Compound & Symmetry & Theory & Result \\
\hline
C$_6$H$_{10}$Ag$_2$I$_2$N$_2$S$_2$ & P$\bar{1}$ & r2SCAN+rVV10 & minimum carbon–hydrogen bond distance d$_{min}$ 1.09 Å; minimum carbon–nitrogen bond distance d$_{min}$ 1.32 Å; minimum carbon–sulfur bond distance d$_{min}$ 1.68 Å; minimum silver–sulfur bond distance d$_{min}$ 2.60 Å; minimum silver–iodine bond distance d$_{min}$ 2.77 Å \\
Ca$_3$NSb & P6$_3$/mmc & r2SCAN & minimum calcium–nitrogen bond distance d$_{min}$ 2.34 Å; minimum calcium–antimony bond distance d$_{min}$ 3.42 Å \\